SrSnS3 in Pnma / r²SCAN / average on-site force constant of Sr 63 N/m / average on-site force constant of Sn 166 N/m / average on-site force constant of S 106 N/m
γ-Nb4N3 in I4/mmm / r²SCAN / average on-site force constant of Nb 209 N/m / average on-site force constant of N 231 N/m
trigonal KNaTeO3·3H2O in P31c / r²SCAN / average on-site force constant of K 38 N/m / average on-site force constant of Na 51 N/m / average on-site force constant of H 250 N/m / average on-site force constant of Te 535 N/m / average on-site force constant of O 355 N/m
BiCrWO6 in P42nm / r2SCAN+U / average on-site force constant of Bi 202 N/m / average on-site force constant of Cr 287 N/m / average on-site force constant of W 577 N/m / average on-site force constant of O 206 N/m
La7Rh3 in P63mc / r²SCAN / average on-site force constant of La 54 N/m / average on-site force constant of Rh 35 N/m
trigonal hafnium niobium carbide (HfNb2C3) in P-3m1 / r²SCAN / average on-site force constant of Hf 285 N/m / average on-site force constant of Nb 227 N/m / average on-site force constant of C 234 N/m
CuAlF6 in R-3 / r²SCAN / average on-site force constant of Cu 393 N/m / average on-site force constant of Al 340 N/m / average on-site force constant of F 161 N/m
GdInO3 in Pnma / r²SCAN / average on-site force constant of Gd 204 N/m / average on-site force constant of In 283 N/m / average on-site force constant of O 163 N/m
MgZr4O9 in C2/m / r²SCAN / average on-site force constant of Mg 182 N/m / average on-site force constant of Zr 359 N/m / average on-site force constant of O 216 N/m
Cu4Al in P213 / r²SCAN / average on-site force constant of Cu 104 N/m / average on-site force constant of Al 163 N/m
hexagonal silver copper gallium oxide (AgCuGa2O4) in P-6m2 / r²SCAN / average on-site force constant of Ag 143 N/m / average on-site force constant of Cu 168 N/m / average on-site force constant of Ga 276 N/m / average on-site force constant of O 237 N/m
Li2SnF6 in P42/mnm / r²SCAN / average on-site force constant of Li 49 N/m / average on-site force constant of Sn 580 N/m / average on-site force constant of F 135 N/m